Computed values

monoclinic MnO₅S [C2/c, no. 15] / r²SCAN+rVV10 / maximum atomic magnetic moment μ_max: 2.14 μ_B / net magnetization: 0.00 T / energy of the lowest non-ferromagnetic order relative to the ferromagnetic state: -107 meV per magnetic atom
La2CoGe3 [P6/mmm] / DFT-PBE / theoretical density: 6.87 g/cm3 / energy above the lowest-energy combination of other phases: 21 meV/atom / atomization energy per atom: 4.83 eV per atom / density of states at the Fermi level: 0.67 per eV per atom
tetragonal Be₂CuFe₃Si₂ [P4̄m2, no. 115], non-spin-polarized / DFT-r2SCAN / ΔH_f: -0.1 eV per atom
monoclinic Al₂CdSeS₃ [Pc, no. 7] / DFT-r2SCAN / volume: 24 Å3/atom